Computed values

At the r²SCAN level, the (10-10) surface of HfW5N6 (P-31m) (13.0 Å film) shows a work function of 4.18 eV.

According to PBEsol, the (110) face of Mg₂AuCd (No. 225) (4.7 Å thick film) has a mean nearest-neighbour distance of 2.819 Å, a film thickness measured between the outermost atomic centers of 2.576 Å and a smallest interatomic separation of 2.771 Å.